Calculated properties

La3Ni7Pd2 (R-3m, No. 166) by r2SCAN -> imaginary part of the dielectric constant due to interband transitions at 0.5 eV 62, imaginary part of the dielectric constant due to interband transitions at 0.75 eV 43, imaginary part of the dielectric constant due to interband transitions at 1 eV 47, imaginary part of the dielectric constant due to interband transitions at 1.25 eV 39, imaginary part of the dielectric constant due to interband transitions at 1.5 eV 32, imaginary part of the dielectric constant due to interband transitions at 2 eV 25
V6PdPt (Pm-3, No. 200) by r2SCAN -> imaginary part of the dielectric constant due to interband transitions at 3 eV 17, imaginary part of the dielectric constant due to interband transitions at 5 eV 8.5
Dy2Ir3Ge5 (Ibam, No. 72) by r2SCAN -> imaginary part of the dielectric constant due to interband transitions at 3 eV 14, imaginary part of the dielectric constant due to interband transitions at 5 eV 12
Mg3GaN (Pm-3m, No. 221) by r2SCAN -> imaginary part of the dielectric constant due to interband transitions at 0.5 eV 24, imaginary part of the dielectric constant due to interband transitions at 0.75 eV 35, imaginary part of the dielectric constant due to interband transitions at 1 eV 35, imaginary part of the dielectric constant due to interband transitions at 1.25 eV 28, imaginary part of the dielectric constant due to interband transitions at 1.5 eV 22, imaginary part of the dielectric constant due to interband transitions at 2 eV 5.0
NbPd5As (P4/mmm, No. 123) by r2SCAN -> imaginary part of the dielectric constant due to interband transitions at 3 eV 21, imaginary part of the dielectric constant due to interband transitions at 5 eV 7.8
LaCu2Al (P63/mmc, No. 194) by r2SCAN -> imaginary part of the dielectric constant due to interband transitions at 3 eV 8.0, imaginary part of the dielectric constant due to interband transitions at 5 eV 7.0
Dy5Mg24 (I-43m, No. 217) by r2SCAN -> imaginary part of the dielectric constant due to interband transitions at 0.5 eV 129, imaginary part of the dielectric constant due to interband transitions at 0.75 eV 79, imaginary part of the dielectric constant due to interband transitions at 1 eV 42, imaginary part of the dielectric constant due to interband transitions at 1.25 eV 34, imaginary part of the dielectric constant due to interband transitions at 1.5 eV 29, imaginary part of the dielectric constant due to interband transitions at 2 eV 16
ZrPt2In7 (I4/mmm, No. 139) by r2SCAN -> imaginary part of the dielectric constant due to interband transitions at 0.5 eV 46, imaginary part of the dielectric constant due to interband transitions at 0.75 eV 28, imaginary part of the dielectric constant due to interband transitions at 1 eV 20, imaginary part of the dielectric constant due to interband transitions at 1.25 eV 24, imaginary part of the dielectric constant due to interband transitions at 1.5 eV 25, imaginary part of the dielectric constant due to interband transitions at 2 eV 27
ErNiB4 (Pbam, No. 55) by r2SCAN -> imaginary part of the dielectric constant due to interband transitions at 0.5 eV 51, imaginary part of the dielectric constant due to interband transitions at 0.75 eV 41, imaginary part of the dielectric constant due to interband transitions at 1 eV 24, imaginary part of the dielectric constant due to interband transitions at 1.25 eV 17, imaginary part of the dielectric constant due to interband transitions at 1.5 eV 13, imaginary part of the dielectric constant due to interband transitions at 2 eV 12
BaPtGa4 (Pmma) by r2SCAN -> imaginary part of the dielectric constant due to interband transitions at 0.5 eV 36, imaginary part of the dielectric constant due to interband transitions at 0.75 eV 31, imaginary part of the dielectric constant due to interband transitions at 1 eV 30, imaginary part of the dielectric constant due to interband transitions at 1.25 eV 33, imaginary part of the dielectric constant due to interband transitions at 1.5 eV 26, imaginary part of the dielectric constant due to interband transitions at 2 eV 21
MgHf2Pd2 (P4/mbm, No. 127) by r2SCAN -> imaginary part of the dielectric constant due to interband transitions at 3 eV 11, imaginary part of the dielectric constant due to interband transitions at 5 eV 7.3
Ca3Pd6Bi5 (Immm, No. 71) by r2SCAN -> imaginary part of the dielectric constant due to interband transitions at 0.5 eV 48, imaginary part of the dielectric constant due to interband transitions at 0.75 eV 39, imaginary part of the dielectric constant due to interband transitions at 1 eV 35, imaginary part of the dielectric constant due to interband transitions at 1.25 eV 28, imaginary part of the dielectric constant due to interband transitions at 1.5 eV 22, imaginary part of the dielectric constant due to interband transitions at 2 eV 11